DFT results

CoNi (space group R-3m, No. 166), (01-12)-oriented surface; r²SCAN; WF: 4.97 eV
Ni$_7$PtSi$_8$ (space group P-1, No. 2), (1-10)-oriented surface, no spin; r²SCAN; WF: 4.52 eV
post-perovskite magnesium metagermanate (space group Cmcm, No. 63), fluorine interstitial (F$_{i}$); r2SCAN, against HSE06's band edges; donor depth below E$_c$: 1.73 eV; acceptor ionisation energy (E$_A$ − E$_V$): 3.00 eV; min(E$_T$ − E$_V$, E$_C$ − E$_T$) for the deepest defect level: 1.73 eV
Y$_5$Se$_6$ (space group C2/m, No. 12); r²SCAN; density ρ: 5.39 g/cm³; formation energy with respect to competing phases: -30 meV atom⁻¹; cohesive energy E$_c$: 5.40 eV per atom; DOS at E$_F$: 0.40 per eV per atom
Zr$_2$PS$_2$ (space group R-3m, No. 166); r²SCAN; volume: 21.7 Å³ per atom
Ca$_{16}$IrSi$_7$O$_{32}$ (space group Cm, No. 8); r²SCAN; maximum atomic magnetic moment μ$_{max}$: 0.96 μ_B; volume magnetization μ$_{0M}$: 0.05 T
W$_{11}$Al$_4$ (space group P-1, No. 2); r²SCAN; incompressibility: 256 GPa
TiV$_2$O$_6$ (space group Cm, No. 8); HSE; volume: 10.8 Å³ per atom
Sc$_3$Bi$_2$S (space group Immm, No. 71), (010)-oriented surface; GGA-PBEsol; surface energy γ: 0.49 J/m²
CuCdAlTe$_3$ (space group Cm, No. 8); r2SCAN+rVV10; volume: 29.4 Å³ per atom
Si$_3$As$_4$ (space group P-43m, No. 215); G0W0 with spin-orbit coupling; calculated electronic band gap: 1.12 eV
cyanogen (C$_2$N$_2$) (space group Pbca, No. 61), selenium atom occupying a nitrogen lattice site (Se$_{N}$); the study of a defect in HSE06 (with r2SCAN+rVV10's lattice and size correction); depth of the defect donor level from the conduction band edge (HSE06 hybrid functional): 2.99 eV; acceptor transition level of the defect above the valence band maximum (HSE06): 5.63 eV; distance of the deepest charge transition level from the closer band edge, calculated with HSE06: 2.99 eV